Calculated properties

- α-cristobalite SiO2(101) with 4.9 single silanols per nm², loss peak (mostly the O-H stretch of OH bonded to Si) in the infrared difference spectrum (after less before, reacting groups only, field normal to the surface, 20 cm-1 line width) of the step O-SiMe3* + AlCl3 → O-AlCl2* + SiMe3Cl (earlier: SiMe3(NMe2) binds at O-H and loses NMe2 as HNMe2), 1.6 nm² cell: r²SCAN+rVV10 (remark: not checked against measurements; the product may have lower forms) integrated IR intensity of a single line as high as the loss peak, per cell 31 km/mol